With DFT-PBEsol, we obtain for Zr2CuZn6 (space group P6/mmm, #191) a bulk modulus B_0 of 108 GPa. With DFT-HSE06, we obtain for Ru5Si (space group Cmmm) a DOS within ~0.2 eV of E_F of 0.704 states/eV per atom. Calculations on TaWCu2 (space group Pm, #6) with DFT-PBEsol yield a ΔH_f of 0.17 eV per atom. Calculations on FeGaGe (space group F-43m, #216) with DFT-PBEsol yield a volume of 14.6 Å3/atom. Calculations on TiCuZnGe (space group Pmmm, #47) with DFT-HSE06 yield a DOS within ~0.2 eV of E_F of 0.259 states/eV per atom, an average Fermi velocity of 7.450 10⁵ m/s, a G_VRH of 72.39 GPa, a Young's modulus E in the Hill approximation of 182.1 GPa, a Poisson's ratio ν_H in the Hill approximation of 0.258 and a longitudinal sound speed in the polycrystalline material of 5.534 km s⁻¹. With DFT-r2SCAN, we obtain for InGa4As2Sb3 (space group Imm2, #44) (+2% (001) biaxial strain) an elastic strain energy of 6.033 meV atom⁻¹ and a mean in-plane stress (negative in compression) of 1.712 GPa. With DFT-r2SCAN, we obtain for Mg2Pd2Ga (space group Immm, #71) a computed bandgap of 0.00 eV. Calculations on MgCeSn (space group I4/mmm) (+2% biaxial strain in the (100) plane) with DFT-PBEsol yield a lowest zone-center optical phonon frequency (negative if imaginary) of 58.76 cm^-1. Calculations on ZrSi2C3 (space group Pmm2, #25) with PET-MAD-S 1.6 (machine-learned potential) yield a G_VRH of 77.22 GPa, a Young's modulus E in the Hill approximation of 202.6 GPa, a Poisson's ratio ν_H in the Hill approximation of 0.312, a longitudinal sound speed in the polycrystalline material of 8.238 km s⁻¹, a S-wave velocity of the polycrystalline material of 4.308 km s⁻¹ and a Debye temperature derived from elastic moduli of 623.3 K. With DFT (LDA), we obtain for NiPt5Fe2 (space group I4/mmm, #139) (-2.4% (001) biaxial strain) a magnetic moment of 1.06 Bohr magnetons per atom. With PET-OMat-S (machine-learned potential), we obtain for Ta2Mo3Ni (space group R-3m, #166) a volume of 16.0 Å3/atom. Calculations on CaPbCl4 (space group P4/mmm, #123) with DFT (LDA) yield a bulk modulus B_0 of 50 GPa. Calculations on BeZnS2 (space group P3m1, #156) with MACE-MPA-0 (machine-learned potential) yield a bulk modulus B_0 of 79 GPa. With DFT-PBEsol, we obtain for Pd3PtSi8 (space group Pm-3m, #221) a bulk modulus B_0 of 148 GPa. Calculations on ScInN2 (space group R3m, #160) with DFT-r2SCAN yield a lowest zone-center optical phonon frequency (negative if imaginary) of 109.3 cm^-1, a mean κ_lat (T = 300 K) of 65.92 W m⁻¹ K⁻¹, a lattice thermal conductivity perpendicular to the c axis at 300 K of 78.19 W m⁻¹ K⁻¹, a lattice thermal conductivity κ_L along c at 300 K of 41.38 W m⁻¹ K⁻¹ and a mean κ_lat of the monoisotopic crystal at T = 300 K of 66.26 W m⁻¹ K⁻¹. With r2SCAN+SOC, we obtain for TaPt6Si4 (space group P-6m2, #187) a volume of 15.1 Å3/atom.